Computed values

According to PET-OMat-S+D3(BJ) (machine-learned potential), SiSSe in C2/m (under 1 GPa) has an atomic volume of 23.9 Å³/atom.

According to PBEsol, CaO2 in Immm (at 2.5 GPa) (remark: without LO-TO splitting) has a maximum zone-center phonon frequency (no LO-TO splitting) of 919 cm⁻¹.

At the BEEF-vdW level, PN<sub>2</sub>Br<sub>5</sub> in P1 shows a computed minimum direct band gap of 1.798 eV.

At the HSE06 level, PtLiAgSb in F-43m (remark: without LO-TO splitting) shows a maximum zone-center phonon frequency (no LO-TO splitting) of 295 cm⁻¹.

At the r2SCAN level, RbYS<sub>2</sub> in P6<sub>3</sub>/mmc (+0.75% isotropic strain within the (10-10) plane) shows a min. optical phonon freq. at Γ (imag. as negative) of 45.53 cm⁻¹.

According to r²SCAN+D3(BJ), GaPS2Se2 in C2 (using the InPS2Se2 cell parameters) has a static dielectric constant ε<sub>0</sub> of 8.4.

According to MACE-MPA-0 (machine-learned potential), ordered Zr<sub>0.5</sub>Ti<sub>0.5</sub>WN in Amm2 (remark: without LO-TO splitting) has a maximum zone-center phonon frequency (no LO-TO splitting) of 454 cm⁻¹.

At the optB88-vdW level, SrAg<sub>2</sub>Te<sub>2</sub> in P-3m1 shows a ΔE<sub>f</sub> of -0.75 eV atom⁻¹.

According to HSE06, V<sub>5</sub>Cr in P4/mmm has a density of electronic states g(E) within roughly 0.2 eV on either side of the Fermi level of 1.084 states/eV per atom.

At the r2SCAN level, InGa<sub>5</sub>P<sub>4</sub>As<sub>2</sub> in P3m1 (constrained to the InAl<sub>5</sub>P<sub>4</sub>As<sub>2</sub> lattice) shows a min. optical phonon freq. at Γ (imag. as negative) of 38.84 cm⁻¹.

At the HSE06 level, Zr<sub>4</sub>NiCu in P4/mmm shows a bulk modulus B of 117 GPa.

At the PET-OMAD-S+D3(BJ) (machine-learned potential) level, ordered Hg<sub>0.5</sub>Cd<sub>0.5</sub>Se<sub>0.75</sub>Te<sub>0.25</sub> in Pm (+0.75% isotropic strain within the (100) plane) shows a min. optical phonon freq. at Γ (imag. as negative) of 10.06 cm⁻¹.